[r2SCAN ΔSCF on r2SCAN+rVV10 geometries] α-cristobalite SiO₂(101) surface with 4.9 single silanol groups per nm², O atom (in CH5O3Si; bonded to 2 O) of the adsorbed product of the step O-SiH2Me* + O3 → O-SiHMe(OOOH)* (earlier: SiH3Me binds at O-H and loses H as H2), θ = 0.61 nm⁻² (remark: not checked against measurements; the product may have lower forms; less sure, as electrons probably drifted into a level that the hole pulls down): core-level O 1s binding-energy shift relative to O bonded to 2 O in gaseous O₃ = -6.48 eV, final-state (screening) contribution to the O 1s core-level binding-energy shift relative to O bonded to 2 O in gaseous O₃ = -1.90 eV
[r2SCAN ΔSCF on HSE06 geometries] (001)Ge/GeO₂ structure, O atom (bonded to 2 Ge at 1.74 to 1.75 Å with an angle of 135°; 2.6 Å from the defect's centre; 2.8 Å into the amorphous GeO2 from the interface) at an O vacancy (charge 0; 2.6 Å into the amorphous GeO2 from the interface) in a stack (remark: atoms' shifts narrowly missed their lab check; one small model of the interface): oxygen 1s binding energy minus its average over the interior of the amorphous GeO₂ lacking the defect = -0.19 eV
[HSE06 ΔSCF] Al2O3 on Al0.25Ga0.75N(0001), O atom (bonded to 3 Al at 1.74 to 1.85 Å; 2.9 Å from the defect's centre; 1.3 Å into the amorphous Al2O3 from the interface at the N face (000-1) of Al0.25Ga0.75N) at an N dangling bond (backed by two Ga and one Al) with S in place of the N (charge 0; 0.6 Å into the Al0.25Ga0.75N from the interface at the N face (000-1) of Al0.25Ga0.75N) in a stack (remark: atoms' shifts narrowly missed their lab check; one small model of the interface; the glass has partly ordered): EB(O 1s, with defect) − EB(O 1s, same atom without defect) = -0.19 eV
[LAK ΔSCF on r2SCAN geometries] amorphous In-Ga-Zn-O (In:Ga:Zn = 3:2:1), O atom (neighbours Ga at 1.82 Å (which has 4 O), Ga at 1.88 Å (5 O), In at 2.10 Å (6 O); 3.42 Å from the defect) at an O vacancy holding two H (charge 0; as two H on metals; the missing O was bonded to 3 In and 1 Ga; nearest metals In at 2.1 Å, Ga at 2.2 Å, In at 2.4 Å, In at 2.4 Å and Ga at 3.7 Å) (remark: not checked against measurements; a learned potential made the glass): O 1s XPS binding energy shift vs. the mean over O atoms in the defect-free film = -0.91 eV
[LAK ΔSCF on r2SCAN geometries] amorphous Ga-Zn-O with Ga:Zn = 1:2, O atom (of a hydroxyl; neighbours Zn at 2.06 Å (which has 4 O), Zn at 2.08 Å (4 O), Zn at 2.08 Å (4 O); H at 0.968 Å; 0.97 Å from the defect) at interstitial H (charge -1; as a hydroxyl; nearest metals Zn at 2.4 Å, Zn at 2.6 Å, Zn at 2.6 Å, Zn at 2.6 Å and Zn at 2.7 Å) (remark: a learned potential made the glass; metals trap two of the electrons, and in HSE06 such forms are almost never as stable as charge +1; includes a lasting rearrangement of the glass; without the cell's charged background, about 0.2 eV higher per unit of positive charge): O 1s XPS binding energy shift vs. the mean over O atoms in the defect-free film = 1.08 eV
[LAK ΔSCF on r2SCAN geometries] amorphous In-Ga oxide (In:Ga = 1:1), O atom (of those within 4 Å) whose 1s level changes most at an O vacancy holding two H (charge 0) (remark: not checked against measurements; a learned potential made the glass; some sites include a lasting rearrangement of the glass): average O 1s chemical shift from the mean oxygen binding energy in the defect-free film (8 sites) = -0.02 eV, lowest O 1s core-level shift among 8 sites, relative to the mean O 1s binding energy of the defect-free film = -0.53 eV, highest O 1s core-level shift among 8 sites, relative to the mean O 1s binding energy of the defect-free film = 1.03 eV, 1σ spread of the O 1s core-level binding-energy shift over 8 sites = 0.55 eV
[LAK ΔSCF on r2SCAN geometries] amorphous In-Ga-O with In:Ga = 1:2, O atom (neighbours Ga at 1.91 Å (which has 4 O), Ga at 1.92 Å (4 O), In at 2.26 Å (5 O); 1.64 Å from the defect) at an O vacancy (charge +2; the missing O was bonded to 3 Ga; nearest metals Ga at 1.9 Å, Ga at 2.1 Å, Ga at 2.4 Å, Ga at 3.1 Å and In at 3.3 Å) (remark: not checked against measurements; a learned potential made the glass; without the cell's charged background, about 0.2 eV higher per unit of positive charge): O 1s XPS binding energy shift vs. the mean over O atoms in the defect-free film = 0.86 eV
[r2SCAN ΔSCF] monoclinic HfO2(010) between TiN(001) electrodes with 3.7 more O per nm², O atom (bonded to 2 Hf at 1.97 to 2.12 Å and 1 La at 2.25 Å; bonded to the added La; 4.4 Å into the monoclinic HfO2(010) from the electrode's outer plane) at La on Hf's site (2.8 Å into the monoclinic HfO2(010) from the electrode's outer plane) in a stack (remark: atoms' shifts narrowly missed their lab check; one small model of the interface; the shift's zero is unsure by a few tenths of an eV): O 1s CLS vs. the average BE 3–5.5 Å from the metal in defect-free m-HfO₂(010) = -0.80 eV
[r2SCAN ΔSCF on HSE06 geometries] layer of (100)-oriented o-Hf₀.₅Zr₀.₅O₂ with an amorphous Al₂O₃ underlayer, O atom (bonded to 1 Al at 1.77 Å, 1 Hf at 2.10 Å and 1 Zr at 2.10 Å; 4.8 Å from the defect's centre; 0.1 Å into the orthorhombic Hf0.5Zr0.5O2 from the interface) at interstitial O (charge -2; 3.4 Å into the amorphous Al2O3 from the interface) in a stack (remark: atoms' shifts narrowly missed their lab check; one small model of the interface; the alloy is an ordered stand-in; includes a wider rearrangement of the stack; a lower structure may be missing): O 1s XPS shift relative to the mean line of pristine orthorhombic Hf₀.₅Zr₀.₅O₂ = -0.30 eV
[HSE06 ΔSCF] amorphous SiO2 on amorphous InGaZnO4 (model 2), O atom (bonded to 1 H at 0.98 Å, 1 Si at 1.67 Å and 1 Zn at 2.13 Å; bonded to the added H; 0.1 Å into the amorphous InGaZnO4 from the interface) at an O vacancy with added H (charge +3; 0.6 Å into the amorphous InGaZnO4 from the interface) in a stack (remark: atoms' shifts narrowly missed their lab check; one small model of the interface; includes a wider rearrangement of the stack; atoms move off their sites; the passivant doesn't stay bonded at the defect): EB(O 1s, with defect) − EB(O 1s, same atom without defect) = 3.31 eV
[PBEsol ΔSCF on r2SCAN geometries] rutile germanium dioxide, Os replacing Ge, charge +2, atom: O with 1 Os at 1.87 Å and 2 Ge at 1.98 Å, 1.9 Å from the defect (remark: such values missed their lab check; less sure, as charge may have moved towards the hole): O 1s binding energy shift with respect to the pristine bulk = 1.11 eV
[PBEsol ΔSCF on HSE06 geometries] HfO₂ on In₃GaZn₂O₈ (both amorphous), O atom (bonded to 1 Al at 1.88 Å, 1 Zn at 1.94 Å and 1 In at 2.11 Å; bonded to the added Al; 1.3 Å into the amorphous In3GaZn2O8 from the interface) at Al on In's site with added H (charge +1; 0.6 Å into the amorphous In3GaZn2O8 from the interface) in a stack (remark: atoms' shifts narrowly missed their lab check; one small model of the interface): oxygen 1s binding energy minus its average over the interior of the amorphous In₃GaZn₂O₈ lacking the defect = -0.03 eV, ΔE_init(O 1s) relative to the mean binding energy inside defect-free a-In₃GaZn₂O₈ = -0.17 eV, screening contribution to the O 1s binding-energy shift with respect to the average inside the a-In₃GaZn₂O₈ without the defect = 0.14 eV
[PBEsol ΔSCF on HSE06 geometries] Al₂O₃ on In₃GaZn₂O₈ (both amorphous), O atom (bonded to 1 Al at 1.76 Å and 2 In at 2.06 to 2.09 Å; 2.9 Å from the defect's centre; 2.2 Å into the amorphous In3GaZn2O8 from the interface) at an O vacancy with added S (charge 0; 0.4 Å into the amorphous Al2O3 from the interface) in a stack (remark: atoms' shifts narrowly missed their lab check; one small model of the interface; includes a wider rearrangement of the stack): EB(O 1s, with defect) − EB(O 1s, same atom without defect) = 0.45 eV, O 1s binding-energy shift excluding final-state screening, vs. the same atom with no defect = 0.61 eV, O 1s chemical shift due to final-state effects, relative to the same atom in the defect-free system = -0.16 eV
[PBEsol ΔSCF on HSE06 geometries] (001)Si/HfSiO₄ structure, O atom (bonded to 1 Si at 1.62 Å and 2 Hf at 2.21 to 2.30 Å; 2.2 Å from the defect's centre; 5.3 Å into the amorphous HfSiO4 from the interface) at an O vacancy (charge 0; 5.7 Å into the amorphous HfSiO4 from the interface) in a stack (remark: atoms' shifts narrowly missed their lab check; one small model of the interface): oxygen 1s binding energy minus its average over the interior of the amorphous HfSiO₄ lacking the defect = -0.55 eV, ΔE_init(O 1s) relative to the mean binding energy inside defect-free a-HfSiO₄ = -0.29 eV, screening contribution to the O 1s binding-energy shift with respect to the average inside the a-HfSiO₄ without the defect = -0.26 eV
[PBEsol ΔSCF on HSE06 geometries] SiO2 on Si(111), O atom (bonded to 2 Si at 1.59 to 1.78 Å with an angle of 120°; 2.3 Å from the defect's centre; 5.8 Å into the amorphous SiO2 from the other interface) at interstitial H (charge -1; 6.0 Å into the amorphous SiO2 from the interface) in a stack (remark: atoms' shifts narrowly missed their lab check; one small model of the interface): EB(O 1s, with defect) − EB(O 1s, same atom without defect) = -2.44 eV, O 1s binding-energy shift excluding final-state screening, vs. the same atom with no defect = -1.98 eV, O 1s chemical shift due to final-state effects, relative to the same atom in the defect-free system = -0.46 eV
[PBEsol ΔSCF on r2SCAN+rVV10 geometries] clean Mo(110) surface, O atom (bonded to N, and to Mo of the surface) of intact adsorbed Co(CO)3(NO), θ = 0.89 nm⁻² (remark: not checked against measurements): ΔBE(O 1s) vs. O bonded to N in Co(CO)₃(NO)(g) (adsorbate-free surface work function Φ added) = -4.89 eV
[PBEsol ΔSCF on r2SCAN+rVV10 geometries] Si0.5Ge0.5(100), with OH on each dimer's Si and H on its Ge, on alternate sides of the row, O atom (bonded to Ru; one of 2 alike) of intact adsorbed RuO4, coverage 0.82 per nm² (remark: not checked against measurements; one random arrangement of the alloy; at best metastable, as a reacted form is lower; a bond of the surface opens; less sure, as electrons probably drifted into a level that the hole pulls down): O 1s core-electron binding energy shift (ΔCEBE) relative to O bound to Ru in an isolated RuO₄ molecule = -4.39 eV
[r2SCAN ΔSCF] rhombohedral lanthanum aluminate, vacancy–Si complex (V_La–Si_Al), charge -2, atom: O with 2 Al at 1.85 to 1.86 Å and 3 La at 2.59 to 2.67 Å, 2.7 Å from the defect (remark: such values missed their lab check): O 1s binding energy shift with respect to the pristine bulk = -0.47 eV, initial-state contribution to the O 1s core-level shift relative to the perfect crystal = -0.58 eV, final-state term of the O 1s CLS (referenced to the defect-free bulk) = 0.11 eV
[LAK ΔSCF on r2SCAN geometries] metal-insulator-metal stack (amorphous SiO₂, Mo(110) electrodes, O excess of 1.8 atoms/nm²), O atom (bonded to 1 Si at 1.57 Å and 1 La at 2.24 Å with an angle of 120°; bonded to the added La; 3.5 Å into the amorphous SiO2 from the electrode's outer plane) at La on Si's site (3.9 Å into the amorphous SiO2 from the electrode's outer plane) in a stack (remark: atoms' shifts narrowly missed their lab check; one small model of the interface; the stack has a lower, rebuilt form; includes a wider rearrangement of the stack; atoms move off their sites; the shift's zero is unsure by a few tenths of an eV): O 1s core-level shift relative to the mean binding energy 3 to 5.5 Å from the metal in defect-free amorphous SiO₂ = -2.78 eV
[HSE06 ΔSCF on r2SCAN geometries] amorphous In-Zn-O with In:Zn = 2:1, O atom (of a hydroxyl; neighbours Zn at 1.96 Å (which has 4 O), In at 2.30 Å (6 O), In at 2.30 Å (5 O); H at 0.975 Å; 0.98 Å from the defect) at interstitial H (charge +1; as a hydroxyl; nearest metals In at 2.6 Å, Zn at 2.6 Å, In at 2.7 Å, In at 2.7 Å and In at 3.0 Å) (remark: a learned potential made the glass; includes a lasting rearrangement of the glass; without the cell's charged background, about 0.2 eV higher per unit of positive charge): O 1s XPS binding energy shift vs. the mean over O atoms in the defect-free film = 1.90 eV
[r2SCAN ΔSCF on HSE06 geometries] ZrO₂/SiO₂ (IL)/Si(001), O atom (bonded to 2 Si at 1.63 to 1.64 Å with an angle of 166°; 2.8 Å from the defect's centre; 2.8 Å into the amorphous SiO2 from the Si/SiO2 interface at the channel's upper face) at interstitial H (charge 0; spin moment 1 μB; 1.3 Å into the amorphous SiO2 from the Si/SiO2 interface at the channel's upper face) in a stack (remark: atoms' shifts narrowly missed their lab check; one small model of the interface; the mean of any spin-split line): O 1s CLS vs. the average BE in the interior of the defect-free a-SiO₂ layer atop the channel = -0.03 eV
[PBEsol ΔSCF on r2SCAN+rVV10 geometries] zinc-blende ZnS(110) with 1 H₂S per top Zn (⅓ dissociated into SH and H), O atom (in HO2; bonded to O, and to S of the surface) of reacted O3 (split into HO2 (with H from the slab, on S) and HOS (with SH from the slab, on Zn)), θ = 0.82 nm⁻² (remark: not checked against measurements; the surface is metastable, as it has a lower form; other products may be lower; less sure, as electrons probably drifted into a level that the hole pulls down): O 1s core-electron binding energy shift (ΔCEBE) relative to O bound to O in an isolated O₃ molecule = -2.42 eV
[PBEsol ΔSCF on HSE06 geometries] m-HfO₂(001)/a-SiO₂ heterostructure, O atom (bonded to 2 Hf at 1.92 to 1.95 Å with an angle of 131°; 5.0 Å from the defect's centre; 0.2 Å into the monoclinic HfO2 from the interface) at interstitial H (charge -1; 1.5 Å into the amorphous SiO2 from the interface) in a stack (remark: atoms' shifts narrowly missed their lab check; one small model of the interface; atoms move off their sites): EB(O 1s, with defect) − EB(O 1s, same atom without defect) = -1.70 eV, O 1s binding-energy shift excluding final-state screening, vs. the same atom with no defect = -1.28 eV, O 1s chemical shift due to final-state effects, relative to the same atom in the defect-free system = -0.42 eV
[HSE06 ΔSCF on r2SCAN geometries] amorphous Ga-Zn-O with Ga:Zn = 5:1, O atom (of those within 4 Å) whose 1s level changes most at an O vacancy (charge 0) (remark: not checked against measurements; a learned potential made the glass; some sites include a lasting rearrangement of the glass): mean O 1s core-level binding-energy shift over the 7 sites bonded to 3 Ga (relative to the O mean in the defect-free film) = -0.23 eV, relative O 1s binding energy (O mean in the defect-free film set to zero), mean across the 3 sites with 3 Ga + 1 Zn coordination = -0.05 eV